δ′-niobium nitride (-0.8% biaxial strain parallel to (0001)) was studied in PBEsol (remark: without LO-TO splitting), where its top optical phonon equals 670 cm⁻¹.
Within PBE, Au8HfBaSb4 (C2/m, #12) is found to have a density of states within about 0.4 eV of the Fermi level of 0.420 states/eV per atom.